Q: What does PBE0-D3(BJ)//ωB97X-D3(BJ) give for gaseous Fe(CO)3(OH2) (name: aquatricarbonyliron) (remark: not checked against measurements; a ground state's spin is unsure)?
A: The adiabatic ionization potential is 6.51 eV.